{"formula": "TaSi3C2Ge2", "sg": "No. 156", "case": "(11-20) slab, 6.7 Å film", "xc": "DFT (PBEsol)", "near-Fermi-level density of states (DOS, window half-width ≈ 0.2 eV) [states/eV per atom]": 0.348}